First-principles data

A (001) slab of Ti5C4O (space group Immm) (thickness t = 15.2 Å) was studied in HSEsol, where its DOS within ~0.2 eV of EF equals 0.201 states/eV per atom.
Within HSE06, a neutral zirconium vacancy in ZrTa2AlC2 (space group P6_3/mmc) (supercell of 48 atoms) (remark: doubtful: the average over energy may be far from the value at the Fermi level itself, and can even change the other way) is found to have a DOS within ~0.4 eV of EF of 0.225 states/eV per atom.